Computed values

* reaction of SiH3N(CH3)2 with (CH3)3CNH2 to form SiH3NHC(CH3)3 and HN(CH3)2 in the gas phase: PBE0-D3(BJ)//ωB97X-D3(BJ) heat of reaction ΔH at 298 K 1.4 kJ mol⁻¹
* protolysis reaction HfF4(g) + CH3C(O)OH(g) → Hf(CH3C(O)O)F3(g) + HF(g): PW6B95-D3(BJ)//ωB97X-D3(BJ) (remark: the same calculation in ωB97M-V missed its lab check on transition metals' reaction enthalpies) heat of reaction ΔH at 298 K -1.1 kJ mol⁻¹
* homogeneous gas reaction Ti(CH3)Cl3 + OH → Ti(CH2)Cl3 + H2O (abstraction route): ωB97M-V//ωB97X-D3(BJ) (remark: this method missed its lab check on transition metals' reaction enthalpies) heat of reaction ΔH at 298 K -74.2 kJ mol⁻¹, Gibbs free energy of reaction at 100 °C and 1 bar -85.8 kJ mol⁻¹, Gibbs free energy of reaction at 200 °C and 1 bar -88.5 kJ mol⁻¹, Gibbs free energy of reaction at 300 °C and 1 bar -91.2 kJ mol⁻¹, Gibbs free energy of reaction at 400 °C and 1 bar -93.7 kJ mol⁻¹
* gas-phase formation of WH3F3 and BH2F from WH2F4 and BH3 via ligand exchange: CCSD(T)//ωB97X-D3(BJ) (remark: not checked against measurements) heat of reaction ΔH at 298 K -71.4 kJ mol⁻¹
* reaction of Nb(CH3)3Cl2 with HCOOH to form Nb(HCOO)(CH3)2Cl2 and CH4 in the gas phase: PBE0-D3(BJ)//ωB97X-D3(BJ) (remark: the same calculation in ωB97M-V missed its lab check on transition metals' reaction enthalpies) heat of reaction ΔH at 298 K -129.5 kJ mol⁻¹
* gas-phase abstraction Cu(P(CH3)3)(acac) + NH2 → Cu(P(CH2)(CH3)2)(acac) + NH3, acac: acetylacetonate: r²SCAN-D4//ωB97X-D3(BJ) (remark: the same calculation in ωB97M-V missed its lab check on transition metals' reaction enthalpies) heat of reaction ΔH at 298 K -42.5 kJ mol⁻¹
* gas-phase oxidative addition of SiHCl3 to RhCl3 to form RhH(SiCl3)Cl3: PBE0-D3(BJ)//ωB97X-D3(BJ) (remark: the same calculation in ωB97M-V missed its lab check on transition metals' reaction enthalpies; a ground state's spin is unsure; a species has a lower, rearranged form; the bond is only partly broken in the product) heat of reaction ΔH at 298 K -65.5 kJ mol⁻¹
* reaction of WH2F4 with H2 to form WH3F3 and HF in the gas phase: CCSD(T)//ωB97X-D3(BJ) (remark: the same calculation in ωB97M-V missed its lab check on transition metals' reaction enthalpies) heat of reaction ΔH at 298 K 63.4 kJ mol⁻¹
* the gas-phase protolysis SiHCl3 + CH3SH → SiCl3SCH3 + H2: PW6B95-D3(BJ)//ωB97X-D3(BJ) heat of reaction ΔH at 298 K -53.2 kJ mol⁻¹
* reaction of SnCl3F with HF to form SnCl2F2 and HCl in the gas phase: PBE0-D3(BJ)//ωB97X-D3(BJ) heat of reaction ΔH at 298 K 36.8 kJ mol⁻¹
* the gas-phase insertion NbF5 + SiHCl → Nb(SiHClF)F4: CCSD(T)//ωB97X-D3(BJ) (remark: the same calculation in ωB97M-V missed its lab check on transition metals' reaction enthalpies) heat of reaction ΔH at 298 K -161.2 kJ mol⁻¹
* the gas-phase ligand exchange Sn(CH3)4 + Zn(C2H5)2 → Sn(C2H5)(CH3)3 + Zn(C2H5)(CH3): ωB97M-V//ωB97X-D3(BJ) (remark: not checked against measurements) heat of reaction ΔH at 298 K -8.9 kJ mol⁻¹, Gibbs free energy of reaction at 100 °C and 1 bar -16.5 kJ mol⁻¹, Gibbs free energy of reaction at 200 °C and 1 bar -18.3 kJ mol⁻¹, Gibbs free energy of reaction at 300 °C and 1 bar -20.1 kJ mol⁻¹, Gibbs free energy of reaction at 400 °C and 1 bar -21.8 kJ mol⁻¹
* gas-phase abstraction Rh(C2H4)2(acac) + F → Rh(CH3C(O)CHC(CH2)O)(C2H4)2 + HF, acac: acetylacetonate: PW6B95-D3(BJ)//ωB97X-D3(BJ) (remark: the same calculation in ωB97M-V missed its lab check on transition metals' reaction enthalpies) heat of reaction ΔH at 298 K -170.9 kJ mol⁻¹
* the gas-phase abstraction MoH2(EtCp)2 + OH → MoH2(cyclo[C(CHCH3)CHCHCHCH])(EtCp) + H2O: ωB97M-V//ωB97X-D3(BJ) (remark: this method missed its lab check on transition metals' reaction enthalpies) heat of reaction ΔH at 298 K -113.8 kJ mol⁻¹, Gibbs free energy of reaction at 100 °C and 1 bar -119.7 kJ mol⁻¹, Gibbs free energy of reaction at 200 °C and 1 bar -121.4 kJ mol⁻¹, Gibbs free energy of reaction at 300 °C and 1 bar -123.0 kJ mol⁻¹, Gibbs free energy of reaction at 400 °C and 1 bar -124.7 kJ mol⁻¹
* ligand-exchange reaction Cu(acac)2(g) + Al(C2H5)3(g) → Cu(C2H5)(acac)(g) + Al(C2H5)2(acac)(g), acac: acetylacetonate: PW6B95-D3(BJ)//ωB97X-D3(BJ) (remark: not checked against measurements) heat of reaction ΔH at 298 K -108.5 kJ mol⁻¹
* gas-phase protolysis Ni(acac)2 + (CH3)3CNH2 → Ni((CH3)3CNH)(acac) + Hacac, Hacac: acetylacetone (enol), acac: acetylacetonate: PW6B95-D3(BJ)//ωB97X-D3(BJ) (remark: the same calculation in ωB97M-V missed its lab check on transition metals' reaction enthalpies; a ground state's spin is unsure) heat of reaction ΔH at 298 K 113.9 kJ mol⁻¹
* reaction of SiHCl2F with HF to form SiHClF2 and HCl in the gas phase: PW6B95-D3(BJ)//ωB97X-D3(BJ) heat of reaction ΔH at 298 K -52.7 kJ mol⁻¹
* gas-phase formation of TaH2I3 and SiH3I from TaHI4 and SiH4 via ligand exchange: CCSD(T)//ωB97X-D3(BJ) (remark: not checked against measurements) heat of reaction ΔH at 298 K 64.6 kJ mol⁻¹
* gas-phase protolysis MnCp2 + HCOOH → Mn(HCOO)Cp + CpH: r²SCAN-D4//ωB97X-D3(BJ) (remark: the same calculation in ωB97M-V missed its lab check on transition metals' reaction enthalpies; a ground state's spin is unsure) heat of reaction ΔH at 298 K -33.2 kJ mol⁻¹
* homogeneous gas reaction HfF4 + GeH3 → HfF3 + GeH3F (abstraction route): PBE0-D3(BJ)//ωB97X-D3(BJ) (remark: the same calculation in ωB97M-V missed its lab check on transition metals' reaction enthalpies; strong spin-orbit coupling is left out) heat of reaction ΔH at 298 K 128.5 kJ mol⁻¹
* gas-phase abstraction Mo((CH3)3CN)2(N(CH3)2)2 + H → Mo((CH3)3CN)2(CH3NCH2)(N(CH3)2) + H2: ωB97M-V//ωB97X-D3(BJ) (remark: this method missed its lab check on transition metals' reaction enthalpies) heat of reaction ΔH at 298 K -63.2 kJ mol⁻¹, Gibbs free energy of reaction at 100 °C and 1 bar -72.8 kJ mol⁻¹, Gibbs free energy of reaction at 200 °C and 1 bar -75.7 kJ mol⁻¹, Gibbs free energy of reaction at 300 °C and 1 bar -78.8 kJ mol⁻¹, Gibbs free energy of reaction at 400 °C and 1 bar -81.9 kJ mol⁻¹
* gas-phase abstraction Ru(C6H6)(chd) + O → Ru(cyclo[CH2CHCHCHCHCH])(C6H6) + OH, chd: 1,3-cyclohexadiene: PW6B95-D3(BJ)//ωB97X-D3(BJ) (remark: the same calculation in ωB97M-V missed its lab check on transition metals' reaction enthalpies) heat of reaction ΔH at 298 K -79.4 kJ mol⁻¹
* gas-phase Pt(acac)2 + O -> Pt(CH3C(O)CHC(CH2)O)(acac) + OH, acac: acetylacetonate: PBE0-D3(BJ)//ωB97X-D3(BJ) (remark: the same calculation in ωB97M-V missed its lab check on transition metals' reaction enthalpies) heat of reaction ΔH at 298 K -44.6 kJ mol⁻¹
* reaction of NiCl2 with HBr to form NiBrCl and HCl in the gas phase: PW6B95-D3(BJ)//ωB97X-D3(BJ) (remark: the same calculation in ωB97M-V missed its lab check on transition metals' reaction enthalpies) heat of reaction ΔH at 298 K -14.3 kJ mol⁻¹
* gas-phase insertion Pt(MeCp)(CH3)3 + GeH2 → Pt(GeH2CH3)(MeCp)(CH3)2: ωB97M-V//ωB97X-D3(BJ) (remark: this method missed its lab check on transition metals' reaction enthalpies) heat of reaction ΔH at 298 K -260.8 kJ mol⁻¹, Gibbs free energy of reaction at 100 °C and 1 bar -197.7 kJ mol⁻¹, Gibbs free energy of reaction at 200 °C and 1 bar -181.0 kJ mol⁻¹, Gibbs free energy of reaction at 300 °C and 1 bar -164.5 kJ mol⁻¹, Gibbs free energy of reaction at 400 °C and 1 bar -148.2 kJ mol⁻¹
* reaction of GaH(C2H5)2 with H2 to form GaH2(C2H5) and C2H6 in the gas phase: PBE0-D3(BJ)//ωB97X-D3(BJ) heat of reaction ΔH at 298 K -31.5 kJ mol⁻¹
* homogeneous gas reaction MoCl4 + SiCl3 → MoCl3 + SiCl4 (abstraction route): PBE0-D3(BJ)//ωB97X-D3(BJ) (remark: the same calculation in ωB97M-V missed its lab check on transition metals' reaction enthalpies) heat of reaction ΔH at 298 K -111.9 kJ mol⁻¹
* oxo-transfer reaction Pt(PF3)3 + N2O → PtO(PF3)3 + N2 in the gas phase: ωB97M-V//ωB97X-D3(BJ) (remark: this method missed its lab check on transition metals' reaction enthalpies; a species has a lower, rearranged form; strong spin-orbit coupling is left out; a species is a high-lying triplet, not what would really form) heat of reaction ΔH at 298 K 70.6 kJ mol⁻¹, Gibbs free energy of reaction at 100 °C and 1 bar 62.0 kJ mol⁻¹, Gibbs free energy of reaction at 200 °C and 1 bar 59.7 kJ mol⁻¹, Gibbs free energy of reaction at 300 °C and 1 bar 57.4 kJ mol⁻¹, Gibbs free energy of reaction at 400 °C and 1 bar 54.9 kJ mol⁻¹
* reaction of Sn(NH2)3Cl with NH3 to form Sn(NH2)4 and HCl in the gas phase: PW6B95-D3(BJ)//ωB97X-D3(BJ) heat of reaction ΔH at 298 K 98.0 kJ mol⁻¹
* reaction of RhCl(CO)2 with PH3 to form Rh(PH2)(CO)2 and HCl in the gas phase: PW6B95-D3(BJ)//ωB97X-D3(BJ) (remark: the same calculation in ωB97M-V missed its lab check on transition metals' reaction enthalpies) heat of reaction ΔH at 298 K 39.5 kJ mol⁻¹
* gas-phase oxidative addition MoHCp(CO)2 + H2O → MoH2Cp(OH)(CO)2: ωB97M-V//ωB97X-D3(BJ) (remark: this method missed its lab check on transition metals' reaction enthalpies) heat of reaction ΔH at 298 K -38.3 kJ mol⁻¹, Gibbs free energy of reaction at 100 °C and 1 bar 18.4 kJ mol⁻¹, Gibbs free energy of reaction at 200 °C and 1 bar 33.4 kJ mol⁻¹, Gibbs free energy of reaction at 300 °C and 1 bar 48.2 kJ mol⁻¹, Gibbs free energy of reaction at 400 °C and 1 bar 62.7 kJ mol⁻¹
* the gas-phase ligand exchange NbI5 + Al(CH3)2Cl → NbClI4 + Al(CH3)2I: CCSD(T)//ωB97X-D3(BJ) (remark: not checked against measurements) heat of reaction ΔH at 298 K 9.9 kJ mol⁻¹